Computed values

Mg<sub>2</sub>TeS(101) surface (I-42d, No. 122), top layer a half-occupied layer of Te, then Mg, from the bulk band edges
functional: HSE06 hybrid DFT
electron affinity (EA): 3.28 eV

Sr(XeF2)3(PF6)2 (C2/m), (001) surface, ending in F over F (out of Xe2F), F2P, F, F, 2 F, 2 Xe (out of Xe2F), 2 F, Sr and 2 F, from the bulk band edges
functional: HSE06 hybrid DFT
electron affinity (EA): 6.61 eV

cristobalite-type BAsO<sub>4</sub>(100) surface (I-4, No. 82), top layer O, then O, from the bulk band edges
functional: r2SCAN meta-GGA
electron affinity (EA): 4.82 eV

Ca<sub>2</sub>BaSe<sub>3</sub>(10-10) surface (P-3m1, No. 164), top layer Se (out of CaSe), then Ca (out of CaSe) and BaSe, from the bulk band edges
functional: HSE06 hybrid DFT
electron affinity (EA): 4.02 eV

NiSi<sub>64</sub>(100) surface (P-43m, No. 215), top layer NiSi<sub>8</sub>, then 8 Si, from the bulk band edges
functional: HSE06 hybrid DFT
electron affinity (EA): 4.20 eV

MgCd3Te4 (Amm2), (010) surface, ending in MgCdTe2 over Cd2Te2, from the bulk band edges
functional: r2SCAN+rVV10
electron affinity (EA): 4.08 eV

Ba<sub>3</sub>SiO<sub>5</sub>(100) surface (I4/mcm, No. 140), top layer Ba, then 2 O, from the bulk band edges
functional: HSE06 hybrid DFT
electron affinity (EA): -0.99 eV

Ca2SiO3(OH)2 (Pbca), (001) surface, ending in Ca over O, from the bulk band edges
functional: HSE06 hybrid DFT
electron affinity (EA): 0.35 eV

B4 MgSe(10-10) surface, top layer MgSe, then MgSe, from the bulk band edges
functional: r2SCAN+rVV10
electron affinity (EA): 3.29 eV

Sc<sub>2</sub>SrO<sub>4</sub>(001) surface (Cmcm, No. 63), top layer SrO, then O, from the bulk band edges
functional: r2SCAN meta-GGA
electron affinity (EA): 0.68 eV

Ca<sub>3</sub>Si<sub>8</sub>P<sub>14</sub>(010) surface (P2<sub>1</sub>/c, No. 14), top layer 3 P, then 3 Si, from the bulk band edges
functional: HSE06 hybrid DFT
electron affinity (EA): 3.84 eV

SrP<sub>7</sub>(10-2) surface (P2<sub>1</sub>/c, No. 14), top layer Sr, then P, from the bulk band edges
functional: HSE06 hybrid DFT
electron affinity (EA): 2.64 eV